Computed values

ScRhCuAl (F-43m) by PET-OMAD-S (machine-learned potential) => bulk modulus 136 GPa
Mo2 Ni1 Pt3 (P-6m2) by HSEsol => bulk modulus 290 GPa